Calculated properties

Crystal	Symmetry	Case	Theory	Remark	Result
fluorinated (111) surface of cubic bixbyite Y2O3 with 3.1 bridging F atoms per nm²	-	surface O atom (bonded to 3 Y, and to Si of the adsorbate; 0.2 Å below the adsorbate-free surface's top heavy atom) beside reacted SiMe3Cl (split into C3H9Si (on O) and Cl (on Y)), adsorption density 0.52 nm⁻²	r²SCAN on r²SCAN+rVV10 geometries	other products may be lower	ground-state partial charge on O from Bader analysis -1.60 e; net Bader charge of the core-ionized oxygen atom, core-hole charge included -0.93 e
bare monoclinic ZrO2(-111)	-	surface O atom (bonded to 2 Zr, and to Si of the adsorbate; 0.1 Å above the adsorbate-free surface's top heavy atom) beside reacted SiMe3F (split into C3H9Si (on O) and F (on Zr)), coverage 0.75 per nm²	r²SCAN on r²SCAN+rVV10 geometries	other products may be lower	ground-state partial charge on O from Bader analysis -1.50 e; net Bader charge of the core-ionized oxygen atom, core-hole charge included -0.89 e
α-cristobalite SiO2(101) with 4.9 single silanols per nm²	-	O atom (in C4H9O2Sb; bonded to C and Sb; accepting an H bond from O; one of 2 alike) of the adsorbed product of the step O-Sb(OEt)2* + H → O-Sb(OEt)(OCHMe)* + H2 (earlier: Sb(OEt)3 binds at O-H and loses OEt as EtOH), coverage 0.61 per nm²	r²SCAN on r²SCAN+rVV10 geometries	the product may have lower forms; less sure, as electrons probably drifted into a level that the hole pulls down	net Bader charge of the core-ionized oxygen atom, core-hole charge included -0.71 e; gain in QTAIM electron population of the adsorbate due to the core hole (exaggerates the charge transfer) 0.14
clean Pt(111) surface	-	O atom (bonded to Mo, and to Pt of the surface) of intact adsorbed MoO2Cl2, adsorption density 0.94 nm⁻²	r²SCAN on r²SCAN+rVV10 geometries	partly dissociated, with a bond stretched by over 18%	ground-state partial charge on O from Bader analysis -0.82 e; net Bader charge of the core-ionized oxygen atom, core-hole charge included -0.61 e; gain in QTAIM electron population of the adsorbate due to the core hole (exaggerates the charge transfer) 0.83
rhombohedral LaAlO3	R-3c	vacancy of O next to interstitial H, charge +1, atom: O with 2 Al at 1.88 to 1.93 Å and 4 La at 2.59 to 2.81 Å, 2.6 Å from the defect	r2SCAN	the H fills the vacancy	ground-state q_Bader(O) -1.56 e; O Bader charge variation ΔQ with respect to the perfect lattice -0.01 e
A-lanthanum(III) oxide	-	vacancy–Hf complex (V_La–Hf_La), 0 charge state, on the oxygen site with 4 lanthanum neighbors between 2.37 and 2.45 Å	r2SCAN	-	O Bader charge (one atom, 1.5 Å from the defect center) -0.77 e; O Bader charge (one atom, 2.1 Å from the defect center) -1.37 e; O Bader charge (one atom, 2.5 Å from the defect center) -1.38 e; O Bader charge (one atom, 3.0 Å from the defect center) -0.77 e; Bader charge on a single La atom at 3.0 Å from the defect centre, the lower of 2 distinct values there 2.08 e; Bader charge of one La atom 3.0 Å from the defect center (higher value of the 2 types at that distance) 2.14 e
hydroxylated α-Al2O3(0001), with 15.3 bridging OH per nm²	-	O atom (in C4H10O2Sb; bonded to C and Sb; accepting an H bond from O; one of 2 alike) of the adsorbed product of the step O-H* + Sb(OEt)3 → O-Sb(OEt)2* + EtOH, coverage 0.73 per nm²	r²SCAN on r²SCAN+rVV10 geometries	the product may have lower forms	ground-state partial charge on O from Bader analysis -1.22 e; range of initial-state O 1s core-level shifts among like atoms (max − min) 0.17 eV
m-hafnium dioxide	-	Ta–Sc complex (Ta_Hf–Sc_Hf), charge 0, atom: O with 1 Ta at 1.93 Å, 1 Hf at 2.08 Å and 1 Sc at 2.23 Å, 1.9 Å from the defect	r2SCAN	-	ground-state q_Bader(O) -1.24 e; O Bader charge variation ΔQ with respect to the perfect lattice 0.05 e
disilicon dinitride oxide	Cmc2_1, No. 36	C–Al complex (C_N–Al_Si), charge 0, atom: O with 1 Si at 1.59 Å and 1 Al at 1.69 Å, 1.7 Å from the defect	r2SCAN	-	ground-state q_Bader(O) -1.62 e; O Bader charge variation ΔQ with respect to the perfect lattice 0.02 e
clean Al(111) surface	-	O atom (bonded to C; one of 2 alike) of intact adsorbed CoCp(CO)2, adsorption density 0.91 nm⁻²	r²SCAN on r²SCAN+rVV10 geometries	partly dissociated, with a bond stretched by over 18%	ground-state partial charge on O from Bader analysis -1.19 e; net Bader charge of the core-ionized oxygen atom, core-hole charge included -0.75 e; gain in QTAIM electron population of the adsorbate due to the core hole (exaggerates the charge transfer) 0.77; range of initial-state O 1s core-level shifts among like atoms (max − min) 0.09 eV
In2O3(111) (bixbyite, clean surface)	-	O atom (bonded to H and C, and to In of the surface; donating an H bond to O) of intact adsorbed acetylacetone (enol), adsorption density 0.56 nm⁻²	r²SCAN on r²SCAN+rVV10 geometries	at best metastable, as a reacted form is lower	ground-state partial charge on O from Bader analysis -1.21 e; net Bader charge of the core-ionized oxygen atom, core-hole charge included -0.74 e; gain in QTAIM electron population of the adsorbate due to the core hole (exaggerates the charge transfer) 0.29
O(2×1)/W(110) with threefold-hollow adsorption at θ_O = 0.5	-	surface O atom (bonded to 3 W, and to Hf of the adsorbate; 0.1 Å above the adsorbate-free surface's top heavy atom; one of 2 alike) beside the adsorbed product of the step Hf(NMe2)4 → Hf(NMe2)3* + NMe2*, adsorption density 0.88 nm⁻²	r²SCAN on r²SCAN+rVV10 geometries	the product may have lower forms	ground-state partial charge on O from Bader analysis -1.24 e; net Bader charge of the core-ionized oxygen atom, core-hole charge included -0.82 e; range of initial-state O 1s core-level shifts among like atoms (max − min) 0.28 eV
hydroxylated wurtzite ZnO(0001), with 5.6 bridging OH per nm²	-	surface O atom (bonded to 2 H and Zn; donating 2 H bonds to O; 0.6 Å above the adsorbate-free surface's top heavy atom) beside reacted HCOOH (split into OH (on Zn) and CHO (on O and Zn)), coverage 0.92 per nm²	r²SCAN on r²SCAN+rVV10 geometries	the slab has an unscreened polarization field; other products may be lower	ground-state partial charge on O from Bader analysis -1.34 e; net Bader charge of the core-ionized oxygen atom, core-hole charge included -0.84 e
bixbyite scandium(III) oxide	-	Mg–F complex (Mg_Sc–F_O), charge state 0, at the Sc site with 6 O neighbors at 2.12 Å	r2SCAN	-	O Bader charge (one atom, 2.1 Å from the defect center) -1.41 e; O Bader charge (one atom, 2.2 Å from the defect center) -1.41 e; mean Bader charge on 2 O atoms at 2.5 Å from the defect centre -1.41 e; mean Bader charge on 2 Sc atoms at 2.6 Å from the defect centre 2.08 e; Sc Bader charge (one atom, 3.0 Å from the defect center) 2.07 e; O Bader charge (one atom, 3.1 Å from the defect center) -1.41 e
hydroxylated β-Ga2O3(010), with 5.8 terminal OH and 5.8 bridging OH per nm²	-	O atom (in C2H6GaO; bonded to H and Ga, and to Ga of the surface; accepting an H bond from O) of the adsorbed product of the step O-GaEt2* + H2O → O-GaEt(OH)* + C2H6 (earlier: GaEt3 binds at O-H and loses Et as C2H6), coverage 0.73 per nm²	r²SCAN on r²SCAN+rVV10 geometries	the product may have lower forms	ground-state partial charge on O from Bader analysis -1.29 e; net Bader charge of the core-ionized oxygen atom, core-hole charge included -0.80 e; gain in QTAIM electron population of the adsorbate due to the core hole (exaggerates the charge transfer) 0.25
clean Ir(111) surface	-	O atom (in C2CoNO3; bonded to C; O-C 1.17 Å) of reacted Co(CO)3(NO) (split into C2CoNO3 (on Ir) and CO (on Ir)), adsorption density 0.98 nm⁻²	r²SCAN on r²SCAN+rVV10 geometries	other products may be lower	ground-state partial charge on O from Bader analysis -1.11 e; net Bader charge of the core-ionized oxygen atom, core-hole charge included -0.73 e; gain in QTAIM electron population of the adsorbate due to the core hole (exaggerates the charge transfer) 0.88